At the r2SCAN level, GaN (wurtzite), Mg content 12.5% and Si content 12.5% of cation sites (zero stress, single Ga36Mg6Si6N48 SQS, monodomain state) (remark: not checked against measurements) shows a piezoelectric constant e33 of 0.81 C/m², a piezoelectric constant e31 of -0.41 C/m², a piezoelectric constant e15 of -0.28 C/m² and a piezoelectric constant e31,f of a clamped film of -0.62 C/m². At the r2SCAN level, polar orthorhombic (Pca21) Hf0.5Zr0.5O2 with Ge on 6.25% of the cation sites and Ti on 6.25% of the cation sites (stress-free, one quasi-random Hf14Zr14Ge2Ti2O64 cell, single domain, axis 1 the long one and 3 along the polarization as counted from fluorite) (remark: not checked against measurements; functionals disagree widely) shows a piezoelectric constant e33 of -3.45 C/m². According to r2SCAN+rVV10, Al- and F-doped o-ZrO2 (Pca2₁), Al on 12.5% of cation sites and F on 6.25% of anion sites (zero stress, single Zr28Al4O60F4 SQS, single domain, axis 1 ∥ long axis, axis 3 ∥ P (fluorite reference)) (remark: not checked against measurements; the polar phase is strongly distorted; a more distorted form of the stress-free polar phase is lower) has a piezoelectric constant e33 of -2.47 C/m², a piezoelectric constant e31 of -2.05 C/m², a piezoelectric constant e32 of -1.75 C/m², a piezoelectric constant e15 of -0.36 C/m² and a piezoelectric constant e24 of 0.71 C/m². At the r2SCAN level, Sc-doped polar orthorhombic ZrO2 (Pca2₁) with Sc on 6.25% of cation sites and charge-compensating vacancies on 1.56% of O sites ((001)-oriented film, ε = -3% (biaxial), one Zr30Sc2O63 special quasirandom structure, monodomain, x1 along the long cell axis, x3 along P referenced to fluorite) (remark: not checked against measurements; functionals disagree widely) shows a piezoelectric constant e33 of -0.13 C/m². At the PBEsol level, Bi-doped polar orthorhombic HfO2 (Pca2₁) with Bi on 12.5% of cation sites and charge-compensating vacancies on 3.12% of O sites (zero stress, single Hf28Bi4O62 SQS, single domain, axis 1 ∥ long axis, axis 3 ∥ P (fluorite reference)) (remark: not checked against measurements) shows a piezoelectric constant e33 of -1.41 C/m², a piezoelectric constant e31 of -1.79 C/m², a piezoelectric constant e32 of -1.56 C/m², a piezoelectric constant e15 of -0.46 C/m² and a piezoelectric constant e24 of 0.61 C/m². At the LDA level, polar orthorhombic (Pca21) HfO2 with Y on 6.25% of the cation sites and Ta on 6.25% of the cation sites ((001) film at -2% biaxial strain, one quasi-random Hf28Y2Ta2O64 cell, single domain, axis 1 the long one and 3 along the polarization as counted from fluorite) (remark: not checked against measurements) shows a piezoelectric constant e33 of -0.96 C/m², a piezoelectric constant e31 of -0.76 C/m², a piezoelectric constant e32 of -1.41 C/m², a piezoelectric constant e15 of 0.03 C/m² and a piezoelectric constant e24 of 0.89 C/m². At the r2SCAN+rVV10 level, wurtzite ZnO:Sc with 4.17% cation-site substitution and 2.08% of cation sites vacant for charge compensation (zero stress, single Zn45Sc2O48 SQS, monodomain state) (remark: not checked against measurements; functionals disagree widely) shows a piezoelectric constant e33 of 2.04 C/m². At the HSE06 level, wurtzite AlN containing 4.17 at.% indium relative to total cations (zero stress, single Al46In2N48 SQS, monodomain state) (remark: not checked against measurements) shows a piezoelectric constant e33 of 1.49 C/m², a piezoelectric constant e31 of -0.60 C/m², a piezoelectric constant e15 of -0.33 C/m² and a piezoelectric constant e31,f of a clamped film of -1.03 C/m². At the LDA level, Ca/W co-substituted Pca2₁ ZrO2 (Ca on 6.25% of cation sites, W on 6.25% of cation sites) (zero stress, single Zr28Ca2W2O64 SQS, single domain, axis 1 ∥ long axis, axis 3 ∥ P (fluorite reference)) (remark: not checked against measurements) shows a piezoelectric constant e33 of -1.82 C/m², a piezoelectric constant e31 of -1.38 C/m², a piezoelectric constant e32 of -1.65 C/m², a piezoelectric constant e15 of -0.16 C/m² and a piezoelectric constant e24 of 0.81 C/m². According to LDA, wurtzite Al0.75Sc0.25N with Si on 18.8% of the cation sites and compensating vacancies on 6.25% of the cation sites (stress-free, one quasi-random Al24Sc12Si9N48 cell, single domain) (remark: not checked against measurements) has a piezoelectric constant e33 of 3.06 C/m², a piezoelectric constant e31 of -0.68 C/m², a piezoelectric constant e15 of -0.22 C/m² and a piezoelectric constant e31,f of a clamped film of -2.57 C/m². At the r2SCAN level, wurtzite GaN containing 33.3 at.% lanthanum relative to total cations ((0001) film, +2% biaxial strain, one Ga32La16N48 SQS, single-domain) (remark: not checked against measurements; functionals disagree widely) shows a piezoelectric constant e33 of 1.06 C/m². At the r2SCAN+rVV10 level, wurtzite Zn0.67Mg0.33O:Hf with 4.17% cation-site substitution and 4.17% of cation sites vacant for charge compensation (zero stress, single Zn28Mg16Hf2O48 SQS, monodomain state) (remark: not checked against measurements) shows a piezoelectric constant e33 of 1.90 C/m², a piezoelectric constant e31 of -0.50 C/m², a piezoelectric constant e15 of -0.37 C/m² and a piezoelectric constant e31,f of a clamped film of -2.14 C/m². According to PBEsol, Al- and F-doped o-Hf0.5Zr0.5O2 (Pca2₁), Al on 12.5% of cation sites and F on 6.25% of anion sites (zero stress, single Hf14Zr14Al4O60F4 SQS, single domain, axis 1 ∥ long axis, axis 3 ∥ P (fluorite reference)) (remark: not checked against measurements; a more distorted form of the stress-free polar phase is lower) has a piezoelectric constant e33 of -1.61 C/m², a piezoelectric constant e31 of -2.47 C/m², a piezoelectric constant e32 of -1.68 C/m², a piezoelectric constant e15 of -0.52 C/m² and a piezoelectric constant e24 of 0.63 C/m². At the r2SCAN+rVV10 level, AlN (wurtzite), Li content 4.17% and V content 4.17% of cation sites (zero stress, single Al44Li2V2N48 SQS, monodomain state) (remark: not checked against measurements) shows a piezoelectric constant e33 of 1.62 C/m², a piezoelectric constant e31 of -0.57 C/m², a piezoelectric constant e15 of -0.27 C/m² and a piezoelectric constant e31,f of a clamped film of -1.08 C/m². At the LDA level, Ga-doped polar orthorhombic Hf0.5Zr0.5O2 (Pca2₁) with Ga on 6.25% of cation sites and charge-compensating vacancies on 1.56% of O sites ((001)-oriented film, ε = +1% (biaxial), one Hf15Zr15Ga2O63 special quasirandom structure, monodomain, x1 along the long cell axis, x3 along P referenced to fluorite) (remark: not checked against measurements) shows a piezoelectric constant e33 of -1.58 C/m², a piezoelectric constant e31 of -1.42 C/m², a piezoelectric constant e32 of -1.50 C/m², a piezoelectric constant e15 of -0.27 C/m² and a piezoelectric constant e24 of 0.90 C/m². At the r2SCAN level, GaN (wurtzite), Ca content 16.7% and Ta content 8.33% of cation sites (zero stress, single Ga36Ca8Ta4N48 SQS, monodomain state) (remark: not checked against measurements) shows a piezoelectric constant e33 of 0.95 C/m², a piezoelectric constant e31 of -0.42 C/m², a piezoelectric constant e15 of -0.29 C/m² and a piezoelectric constant e31,f of a clamped film of -0.81 C/m². According to PBEsol, wurtzite AlN with Mg on 16.7% of the cation sites and Ti on 16.7% of the cation sites (stress-free, one quasi-random Al32Mg8Ti8N48 cell, single domain) (remark: not checked against measurements) has a piezoelectric constant e33 of 1.98 C/m², a piezoelectric constant e31 of -0.63 C/m², a piezoelectric constant e15 of -0.25 C/m² and a piezoelectric constant e31,f of a clamped film of -1.63 C/m². According to PBEsol, Y-doped polar orthorhombic HfO2 (Pca2₁) with Y on 12.5% of cation sites and charge-compensating vacancies on 3.12% of O sites ((111)-oriented film, ε = +2% (biaxial), one Hf28Y4O62 special quasirandom structure, monodomain, x1 along the long cell axis, x3 along P referenced to fluorite) (remark: not checked against measurements; functionals disagree widely) has a piezoelectric constant e33 of -0.63 C/m². According to r2SCAN, V- and N-doped o-Hf0.5Zr0.5O2 (Pca2₁), V on 6.25% of cation sites and N on 3.12% of anion sites (zero stress, single Hf15Zr15V2O62N2 SQS, single domain, axis 1 ∥ long axis, axis 3 ∥ P (fluorite reference)) (remark: not checked against measurements; functionals disagree widely) has a piezoelectric constant e33 of -1.56 C/m². According to LDA, Ba-doped polar orthorhombic Hf0.5Zr0.5O2 (Pca2₁) with Ba on 3.12% of cation sites and charge-compensating vacancies on 1.56% of O sites ((001)-oriented film, ε = -1% (biaxial), one Zr16Hf15BaO63 special quasirandom structure, monodomain, x1 along the long cell axis, x3 along P referenced to fluorite) (remark: not checked against measurements) has a piezoelectric constant e33 of -1.44 C/m², a piezoelectric constant e31 of -0.88 C/m², a piezoelectric constant e32 of -1.72 C/m², a piezoelectric constant e15 of -0.07 C/m² and a piezoelectric constant e24 of 0.73 C/m². At the PBEsol level, charge-compensated Al/Ti co-doped polar orthorhombic HfO2 (Pca2_1) with Al on 6.25% and Ti on 3.12% of cation sites and vacancies on 1.56% of O sites (zero stress, single Hf29Al2TiO63 SQS, single domain, axis 1 ∥ long axis, axis 3 ∥ P (fluorite reference)) (remark: not checked against measurements) shows a piezoelectric constant e33 of -1.42 C/m², a piezoelectric constant e31 of -1.92 C/m², a piezoelectric constant e32 of -1.65 C/m², a piezoelectric constant e15 of -0.33 C/m² and a piezoelectric constant e24 of 0.85 C/m². According to PBEsol, wurtzite AlN with Zn on 16.7% of the cation sites and Si on 16.7% of the cation sites (stress-free, one quasi-random Al32Zn8Si8N48 cell, single domain) (remark: not checked against measurements) has a piezoelectric constant e33 of 1.26 C/m², a piezoelectric constant e31 of -0.56 C/m², a piezoelectric constant e15 of -0.34 C/m² and a piezoelectric constant e31,f of a clamped film of -0.92 C/m². According to HSE06, tellurium-doped HfO2 in the polar Pca2_1 phase, Te on 3.12% of cation sites (zero stress, single Hf31TeO64 SQS, single domain, axis 1 ∥ long axis, axis 3 ∥ P (fluorite reference)) (remark: not checked against measurements) has a piezoelectric constant e33 of -1.13 C/m², a piezoelectric constant e31 of -1.84 C/m², a piezoelectric constant e32 of -1.30 C/m², a piezoelectric constant e15 of -0.31 C/m² and a piezoelectric constant e24 of 0.53 C/m². At the PBEsol level, Co-doped polar orthorhombic HfO2 (Pca2₁) with Co on 6.25% of cation sites and charge-compensating vacancies on 3.12% of O sites (zero stress, single Hf30Co2O62 SQS, single domain, axis 1 ∥ long axis, axis 3 ∥ P (fluorite reference)) (remark: not checked against measurements) shows a piezoelectric constant e33 of -1.17 C/m², a piezoelectric constant e31 of -1.50 C/m², a piezoelectric constant e32 of -1.46 C/m², a piezoelectric constant e15 of -0.22 C/m² and a piezoelectric constant e24 of 0.55 C/m². According to LDA, polar orthorhombic (Pca21) Hf0.5Zr0.5O2 with Y on 6.25% of the cation sites, Ce on 3.12% of the cation sites and compensating vacancies on 1.56% of the O sites (stress-free, one quasi-random Zr15Hf14Y2CeO63 cell, single domain, axis 1 the long one and 3 along the polarization as counted from fluorite) (remark: not checked against measurements) has a piezoelectric constant e33 of -1.47 C/m², a piezoelectric constant e31 of -0.72 C/m², a piezoelectric constant e32 of -1.49 C/m², a piezoelectric constant e15 of -0.03 C/m² and a piezoelectric constant e24 of 0.74 C/m². At the LDA level, Se-doped wurtzite ZnO (4.17% anion substitution) (Zn48O46Se2 supercell, zero stress, monodomain) (remark: not checked against measurements) shows a piezoelectric constant e33 of 1.31 C/m², a piezoelectric constant e31 of -0.63 C/m², a piezoelectric constant e15 of -0.51 C/m² and a piezoelectric constant e31,f of a clamped film of -1.29 C/m². According to LDA, Zn-doped polar orthorhombic Hf0.5Zr0.5O2 (Pca2₁) with Zn on 3.12% of cation sites and charge-compensating vacancies on 1.56% of O sites ((111)-oriented film, ε = 0% (biaxial), one Zr16Hf15ZnO63 special quasirandom structure, monodomain, x1 along the long cell axis, x3 along P referenced to fluorite) (remark: not checked against measurements) has a piezoelectric constant e33 of -1.54 C/m², a piezoelectric constant e31 of -1.19 C/m², a piezoelectric constant e32 of -1.56 C/m², a piezoelectric constant e15 of -0.15 C/m² and a piezoelectric constant e24 of 0.70 C/m². According to HSE06, polar o-phase (Pca21) Hf0.75Zr0.25O2 containing uncompensated O vacancies at a site concentration of 6.25% (zero stress, single Hf24Zr8O60 SQS, single domain, axis 1 ∥ long axis, axis 3 ∥ P (fluorite reference)) (remark: not checked against measurements) has a piezoelectric constant e33 of -1.58 C/m², a piezoelectric constant e31 of -1.43 C/m², a piezoelectric constant e32 of -1.33 C/m², a piezoelectric constant e15 of -0.17 C/m² and a piezoelectric constant e24 of 0.54 C/m². According to r2SCAN+rVV10, AlN (wurtzite), B content 4.17% and Gd content 4.17% of cation sites (zero stress, single Al44B2Gd2N48 SQS, monodomain state) (remark: not checked against measurements) has a piezoelectric constant e33 of 1.51 C/m², a piezoelectric constant e31 of -0.56 C/m², a piezoelectric constant e15 of -0.32 C/m² and a piezoelectric constant e31,f of a clamped film of -1.03 C/m². At the PBEsol level, Fe-doped polar orthorhombic Hf0.5Zr0.5O2 (Pca2₁) with Fe on 6.25% of cation sites and charge-compensating vacancies on 1.56% of O sites (zero stress, single Hf15Zr15Fe2O63 SQS, single domain, axis 1 ∥ long axis, axis 3 ∥ P (fluorite reference)) (remark: not checked against measurements) shows a piezoelectric constant e33 of -1.74 C/m², a piezoelectric constant e31 of -2.24 C/m², a piezoelectric constant e32 of -1.95 C/m², a piezoelectric constant e15 of -0.31 C/m² and a piezoelectric constant e24 of 0.67 C/m². According to r2SCAN, wurtzite Al0.67Sc0.33N with Mg on 4.17% of the cation sites and O on 4.17% of the anion sites (stress-free, one quasi-random Al30Sc16Mg2N46O2 cell, single domain) (remark: not checked against measurements) has a piezoelectric constant e33 of 2.73 C/m², a piezoelectric constant e31 of -0.77 C/m², a piezoelectric constant e15 of -0.22 C/m² and a piezoelectric constant e31,f of a clamped film of -2.65 C/m². According to HSE06, polar orthorhombic (Pca21) Hf0.5Zr0.5O2 with Y on 12.5% of the cation sites, Ce on 6.25% of the cation sites and compensating vacancies on 3.12% of the O sites (stress-free, one quasi-random Hf13Zr13Y4Ce2O62 cell, single domain, axis 1 the long one and 3 along the polarization as counted from fluorite) (remark: not checked against measurements; the polar phase is strongly distorted; a more distorted form of the stress-free polar phase is lower; functionals disagree widely) has a piezoelectric constant e33 of -0.22 C/m².